Calculated properties

crystal; symmetry; case; method; atomic volume [A^3/atom]
Ni₂AgSn₆; C2/m; biaxial ε∥ = +1.5%, (001) plane; PET-MAD-S 1.6 (machine-learned potential); 21.9